DFT results

According to PET-OMat-S (machine-learned potential), the point defect Si_Ga (4-fold site) in monoclinic Al1 Ga4 N3 P2 [C2] (substitution level 1/12) has a substitution energy of -0.4 eV.

At the LDA level, the point defect Mn_Ir (11-fold site) in trigonal Ir3 Si2 [P-3m1] (substitution level 1/18) (remark: doubtful: it includes the strain energy of another functional's geometry) shows a substitution energy of 1.4 eV.

According to r2SCAN+rVV10+SOC, the point defect Si_Al (next to 6 Al, 2 Cu and 6 Ni) in orthorhombic Al6 Co1 Cu2 Ni3 [Amm2] (substitution level 1/12) (remark: doubtful: it includes the strain energy of another functional's geometry) has a substitution energy of 0.5 eV.

According to PBEsol, a Rb dopant on a K site in cubic RuScK₂O₆ [Fm3̄m, No. 225] (substituted fraction x = 1/8) has a substitution energy of 0.3 eV.

At the PBEsol level, the point defect Zn_In (4-fold site) in cubic Ca1 In5 O8 [F-43m] (substitution level 1/20) (remark: doubtful) shows a substitution energy of -0.5 eV.

At the r2SCAN level, Al substituting for Pt in LaPtAs [P63/mmc] (1 in 8) shows a substitution energy of 2.1 eV.

At the LDA level, the point defect Ge_Al (next to 6 Al, 4 Co, 3 Ir and 1 Ni) in rhombohedral Al4 Co2 Ir1 Ni1 [R-3m] (substitution level 1/16) (remark: doubtful: it includes the strain energy of another functional's geometry) shows a substitution energy of 1.3 eV.

According to PET-OMAD-S (machine-learned potential), the point defect Hf_Ti (next to 3 Al, 12 Mn and 1 Ti) in trigonal Al1 Mn8 Ti3 [P3m1] (substitution level 1/9) has a substitution energy of 0.2 eV.

At the r2SCAN+D3(BJ) level, V substituting for Nb in Nb3Te4 [P63/m] (1 in 12) (remark: doubtful: it includes the strain energy of another functional's geometry) shows a substitution energy of 0.6 eV.

According to r2SCAN+rVV10, the point defect Au_P in orthorhombic Ag1 Cu2 P1 S4 [Pmn2_1] (substitution level 1/4) has a substitution energy of 2.9 eV.

According to HSE06, Pb substituting for In in LiInSi2O6 [C2/c] (1 in 4) (remark: doubtful: it includes the strain energy of another functional's geometry) has a substitution energy of 3.1 eV.

According to PET-OMAD-S (machine-learned potential), Mg substituting for Li in KLi2LuSb2 [P-3m1] (1 in 18) has a substitution energy of 0.5 eV.

At the N12 level, the point defect As_S (next to 1 Cr, 2 Ga and 1 Mg) in orthorhombic Cr1 Ga1 Mg1 S4 [Imma] (substitution level 1/16) (remark: doubtful: it includes the strain energy of another functional's geometry) shows a substitution energy of 2.2 eV.

At the r2SCAN level, the point defect Cl_N in hexagonal Ba3 Fe1 N3 [P6_3/m] (substitution level 1/12) (remark: doubtful: it includes the strain energy of another functional's geometry) shows a substitution energy of -1.1 eV.

According to HSE06, the point defect Se_Sb in monoclinic Al2 Ga2 P3 Sb1 [Pm] (substitution level 1/4) (remark: doubtful: it includes the strain energy of another functional's geometry) has a substitution energy of -0.1 eV.

According to r2SCAN+SOC, Hf substituting for Ti (site 1 of 3) in Ti5Ta3C4 [R3m] (1 in 20) has a substitution energy of 0.2 eV.